Calculated properties

Crystal & Space group & System & Theory & Substitution energy [eV] \\
\hline
Al4Sb2AsP & P-42m & Mg substituting for Al, 1 in 16 & PET-OMAD-S+D3(BJ) (machine-learned potential) & 0.21 \\